Computed values

Task: estimate the r2SCAN result for CdMnS2 [P-3m1, #164] (remark: not the ground state; doubtful).
Answer: orientationally averaged effective hole mass (harmonic average) 0.675 m0